Compound & Space group & Functional & Volume [Å³/atom] \\
\hline
NbNi$_{4}$ & #87 & PET-OMat-S (machine-learned potential) & 12.1 \\